DFT results

Formula; Symmetry; System; Theory; Atomic volume [Å³ per atom]
ordered Hg0.2Zn0.8Te; I-4m2, #119; at 2 GPa; Stillinger-Weber (force field); 28.3
LaYC4; Cmmm; -; PBEsol; 15.1